Zn4S2SeTe (Ama2) by GGA-PBEsol (remark: doubtful: it relaxed to a cell whose proportions differ from the given one's by over 8%) -> heat of formation -0.62 eV per atom
InBiV2O8 (I-4) by HSE -> heat of formation -2.02 eV per atom